Formula; System; Method; Remark; Quadrupole coupling C_Q of ¹⁷O [MHz]; Field-gradient asymmetry η
InGaZnO₄ with an amorphous structure; "O atom (bonded to 1 Ga and 2 Zn; to 1 In, 1 Ga and 2 Zn without the defect; 2.96 Å from the defect) at an O vacancy holding one H (charge +1; as H on metal; the missing O was bonded to 1 Ga and 2 Zn; nearest metals Ga at 1.7 Å, Zn at 2.2 Å, Zn at 2.3 Å, Ga at 3.2 Å and Ga at 3.4 Å)"; r²SCAN; "such values missed their lab check; a learned potential made the glass; the sign means little, as η is near 1"; 3.65; 0.90